{"formula": "Au₂Ti", "sg": "P4/nmm, no. 129", "xc": "AM05", "density of states within about 0.4 eV of the Fermi level [states/eV per atom]": 0.508}
{"formula": "Sc2Zn2O5", "sg": "P-3m1", "case": "(10-10) surface, 5.5 Å film", "xc": "HISS", "electron affinity [eV]": 3.81}
{"formula": "AsNSr₂Zn", "sg": "P2₁/m, no. 11", "xc": "DFT-PBEsol", "mean distance from As to its 2 nearest neighbours [Å]": 2.444}
{"formula": "FeRu₅Sc₆", "sg": "Immm, no. 71", "case": "neutral scandium-on-ruthenium antisite (site 2 of 3), 24-atom supercell", "xc": "DFT-HSE06", "density of states within about 0.4 eV of the Fermi level [states/eV per atom]": 0.412, "spin polarisation near the Fermi level [%]": 0.42, "net spin moment of the cell [μB]": 4.64, "largest spin moment on one atom [μB]": 2.983}
{"formula": "SbSc₆Se₅ (0 1 0)", "sg": "C2/m, no. 12", "case": "slab thickness = 11.6 Å", "xc": "DFT-r2SCAN", "mean distance to the nearest neighbour [Å]": 2.682, "distance between the film's outermost nuclei [Å]": 9.997, "shortest distance between two atoms [Å]": 2.583}
{"formula": "BaPdTe", "sg": "P6₃/mmc, no. 194", "case": "neutral barium monovacancy, 24-atom supercell", "xc": "DFT-r2SCAN", "mean outward shift of the defect site's first shell of neighbours [Å]": -0.001, "largest shift of a host atom [Å]": 0.034}
{"formula": "V3Cu2", "sg": "I4/mmm", "case": "(001) surface, 13.7 Å film", "xc": "BLYP", "remark": "doubtful: it includes the strain energy of another functional's geometry", "surface energy [J/m2]": 1.59}
{"formula": "ScVO3", "sg": "Pnma", "xc": "r²SCAN+rVV10", "volume [Å³/atom]": 10.1}
{"formula": "VRu4Ge3", "sg": "I4/mmm", "case": "(100) surface, 10.6 Å film", "xc": "DFT-PBEsol", "net moment [μB/atom]": 0.00}
{"formula": "Ga₂Mn₆Sn₄Y", "sg": "P6/mmm, no. 191", "case": "tin-site lead (8-fold site), 1/12 substitution", "xc": "SCAN+rVV10", "remark": "doubtful: it includes the strain energy of another functional's geometry", "substitution energy [eV]": 0.65}
{"formula": "Y5Bi4S", "sg": "I4/m", "case": "(110) surface, 6.8 Å film", "xc": "DFT-HSE06", "computed band gap [eV]": 0.00}
{"formula": "AsBi₂Ca₄O₁₂P", "sg": "Cm, no. 8", "xc": "DFT-HSE06", "remark": "doubtful: it includes the strain energy of another functional's geometry", "energy of mixing from Ca2BiAsO6 and Ca2BiPO6 in the Cmc21 structure [meV/atom]": 0.727}
{"formula": "Mo₃S₇TeV", "sg": "Pm, no. 6", "case": "sulfur-site antimony (site 7 of 7), 1/14 substitution", "xc": "r²SCAN+D3(BJ)-ATM", "density of states within about 0.4 eV of the Fermi level [states/eV per atom]": 0.333}
{"formula": "rock-salt yttrium nitride", "case": "yttrium-site iridium, 1/16 substitution", "xc": "MACE-MPA-0+D3(BJ) (machine-learned potential)", "substitution energy [eV]": 6.20}
{"formula": "AgPd₂Zr", "sg": "P4/mmm, no. 123", "xc": "DFT-HSE06", "density of states within about 0.2 eV of the Fermi level [states/eV per atom]": 0.246, "mean Fermi velocity [10⁵ m/s]": 8.201}
{"formula": "C54 titanium disilicide", "sg": "Fddd, no. 70", "xc": "DFT (LDA)", "density of states within about 0.4 eV of the Fermi level [states/eV per atom]": 0.379}
{"formula": "Ag₂SSnTe₂ (1 0 0)", "sg": "Cmc2₁, no. 36", "case": "slab thickness = 19.9 Å", "xc": "r²SCAN+D3(BJ)", "ionization energy [eV]": 5.09}
{"formula": "MoV₃", "sg": "Fm3̄m, no. 225", "xc": "DFT (LDA)", "density of states within about 0.4 eV of the Fermi level [states/eV per atom]": 1.402}
{"formula": "Pt₂RbSe₃", "sg": "R3̄m, no. 166", "xc": "DFT (LDA)", "remark": "doubtful: it includes the strain energy of another functional's geometry", "energy of formation [eV/atom]": -0.61}
{"formula": "C15 Co₂Zr", "sg": "Fd3̄m, no. 227", "case": "zirconium-site lanthanum, 1/8 substitution", "xc": "DFT-HSE06", "remark": "doubtful: it includes the strain energy of another functional's geometry", "substitution energy [eV]": 1.16}
{"formula": "Hf₄IrRu₃ (1 0 0)", "sg": "I4/mmm, no. 139", "case": "slab thickness = 9.1 Å", "xc": "DFT-HSE06", "computed band gap [eV]": 0.00}
{"formula": "Mg2MnIBr5", "sg": "Cm", "xc": "rVV10", "energy of formation [eV/atom]": -1.46}
{"formula": "B₂Cu₂S₃Se", "sg": "C2, no. 5", "case": "sulfur-site arsenic (site 2 of 2), 1/12 substitution", "xc": "DFT-PBEsol", "substitution energy [eV]": 1.69}
{"formula": "AgRh₂Zn₃", "sg": "Cmmm, no. 65", "xc": "DFT-HSE06", "remark": "doubtful: it includes the strain energy of another functional's geometry", "energy of formation [eV/atom]": -0.46}
{"formula": "CCrNZr", "sg": "R3m, no. 160", "case": "zirconium-site hafnium, 25% Hf-doped", "xc": "DFT (LDA)", "remark": "not the ground state", "density of states within about 0.4 eV of the Fermi level [states/eV per atom]": 0.614, "spin polarisation near the Fermi level [%]": 47.78, "net spin moment of the cell [μB]": 8.761, "largest spin moment on one atom [μB]": 2.222}
{"formula": "CoNi₄Pd₃", "sg": "I4/mmm, no. 139", "xc": "DFT-PBEsol", "lowest optical phonon at the zone centre (negative if imaginary) [cm⁻¹]": 116.5}
{"formula": "Cd₂HgTe₃", "sg": "Cm, no. 8", "case": "neutral tellurium monovacancy (site 1 of 6), 36-atom supercell", "xc": "CAM-B3LYP+SOC", "computed widest gap near the Fermi level [eV]": 3.477, "computed gap between filled and empty levels [eV]": 3.477}
{"formula": "Br₃Cl₃Cs₂KMo", "sg": "Fmm2, no. 42", "xc": "DFT-PBEsol", "net moment [μB/atom]": 0.30}
{"formula": "AgAuHfZr (1 1 0)", "sg": "P4mm, no. 99", "case": "slab thickness = 12.2 Å", "xc": "PET-OMAD-S (machine-learned potential)", "surface energy [J/m2]": 1.60}
{"formula": "NbO₄V (0 1 0)", "sg": "Pbcn, no. 60", "case": "slab thickness = 17.2 Å", "xc": "WC", "remark": "doubtful: the cells may differ in a second way, such as a distortion that only some of them made, so their differences needn't come from the stated change", "work function [eV]": 4.41}
{"formula": "Ti4Si2CN", "sg": "P-3m1", "case": "Ge substituting for Si, 1 in 8", "xc": "MS-B86bl", "density of states within about 0.4 eV of the Fermi level [states/eV per atom]": 0.401}
{"formula": "PtInF6", "sg": "P-1", "case": "neutral Pt vacancy, 32-atom cell", "xc": "DFT-r2SCAN", "density of states within about 0.4 eV of the Fermi level [states/eV per atom]": 0.000}